Computed values

[HSE06 hybrid DFT] Ta3TiVC5 (I4mm), (110) face, 4.4 Å thin film: DOS within ~0.2 eV of E_F = 0.266 states/eV per atom
[r²SCAN+D3(BJ)] ordered GaTe0.125Se0.625S0.25 (P3m1), neutral vacant selenium site (Va_{Se}) (site 1 of 5), 48-atom host supercell: average outward displacement of the defect's nearest neighbors = -0.406 Å, max. displacement of host atoms = 0.407 Å
[r²SCAN+D3(BJ)] ordered Ga0.625Al0.375P0.25As0.75 (Pm), neutral antisite gallium on the phosphorus sublattice (Ga_{P}) (next to 2 Al and 2 Ga), 32-atom host supercell: theoretical widest band gap in the vicinity of the Fermi level = 0.546 eV, theoretical HOMO-LUMO energy gap ΔE_HL = 0.000 eV
[vdW-DF2] CoNi5S8 (I-4m2), neutral Ni vacancy (4-fold site), 28-atom cell, from the pure elements (remark: doubtful: it includes the strain energy of another functional's geometry): E_f = 1.3 eV
[HSE06 hybrid DFT] CaAl3Ge (P1): DOS within ~0.4 eV of E_F = 0.350 states/eV per atom
[r²SCAN+D3(BJ)] La2SnI2 (R-3m): cell parameter a = 4.626 Å, cell length c = 32.67 Å
[r2SCAN meta-GGA] ordered Mg0.125Cd0.75Hg0.125Te (P1), neutral mercury self-interstitial (Hg_{i}), 32-site supercell, all Δμ = 0 relative to the elemental phases: E_f = 1.3 eV
[r2SCAN meta-GGA] hexagonal PtSn: cell parameter a = 4.139 Å, cell length c = 5.483 Å; vs measured: a = 4.1, c = 5.42 Å (NiAs type)
[r2SCAN meta-GGA] ordered Cs1.5Rb0.5CaH4 (Amm2): mean atomic volume = 23 Å^3/atom
[PET-OMat-S (machine-learned potential)] La2ZnTiO6 (P21/c), Sc substituting for La, 1 in 8: substitution energy = 1.1 eV
[PET-MAD-S 1.6+D3(BJ) (machine-learned potential)] CsHg2TlTe3Se (P1): heat of formation = -0.5 eV atom⁻¹
[HSE06 hybrid DFT] Ir2Co2PtAl5 (P-1), Ga substituting for Al (next to 6 Al, 3 Co, 4 Ir and 1 Pt), 1 in 15: DOS within ~0.4 eV of E_F = 0.245 states/eV per atom
[HSE06 hybrid DFT] CoSb2-type iridium pernitride: theoretical widest band gap in the vicinity of the Fermi level = 1.114 eV, theoretical HOMO-LUMO energy gap ΔE_HL = 1.114 eV
[DFT-LDA] Sc12In3Sn (P4/mmm), magnesium on the indium site (Mg_{In}) (site 1 of 2), on 1 of 6 sublattice sites: DOS within ~0.4 eV of E_F = 1.507 states/eV per atom
[HSEsol] Ga2Al2AsSb3 (P1): theoretical widest band gap in the vicinity of the Fermi level = 0.978 eV, theoretical HOMO-LUMO energy gap ΔE_HL = 0.978 eV
[HSE06+D3] TeSe2 (C2/m), sheet, 3L: E_vac − E_CBM = 3.9 eV